Computed values

| crystal | case | theory | minimum interatomic distance between Hf of the adsorbed molecule and Ru of the substrate surface [angstrom] | minimum interatomic distance between N of the adsorbed molecule and Ru of the substrate surface [angstrom] | z(Hf, precursor) − z(top heavy atom, undisturbed layer) [angstrom] | total Bader charge of the adsorbed molecule [e] |
|---|---|---|---|---|---|---|
| bare ruthenium(0001) | tetrakis(dimethylamido)hafnium adsorbed on a full inhibitor layer of methoxytrimethylsilane (bound by SiMe3(OMe) → SiC4H11O* + ½ H2; 2.5 per nm²), less one molecule per cell,, 1.57 nm² supercell | r2SCAN+rVV10 | 3.04 | 2.17 | -1.7 | 0.04 |